Simulation summary

According to TASK, interstitial O near the interface of amorphous SiO2 on amorphous InGaZnO4 (5.1 Å into the amorphous InGaZnO4 from interface 1, bonded to 1 O at charge +2, bonded to 1 Ga + 1 In + 1 Zn at charge 0) (remark: one site in one model; a metastable level in HSE06; the glass itself may hold the carrier; includes a wider rearrangement of the stack; the defect moves or rebonds away from this site; its depth differs with its charge; the same calculation in HSE06 missed its lab check) has a (+1/0) charge transition level above the a-InGaZnO<sub>4</sub> VBM of 0.53 eV.
At the HSE06 level, Al on Ga's site near the interface of amorphous Al2O3 on amorphous InGaZnO4 (1.1 Å into the amorphous InGaZnO4 from interface 1, at a site bonded to 4 O) (remark: one site in one model; the glass itself may hold the carrier; this method missed its lab check) shows a (+1/0) charge transition level above the a-InGaZnO<sub>4</sub> VBM of 0.97 eV, a conduction band minimum of amorphous InGaZnO<sub>4</sub> minus the (+1/0) charge transition level of 1.65 eV, a (+1/0) charge transition level above the a-Al<sub>2</sub>O<sub>3</sub> VBM of 0.57 eV and a conduction band minimum of amorphous Al<sub>2</sub>O<sub>3</sub> minus the (+1/0) charge transition level of 4.86 eV.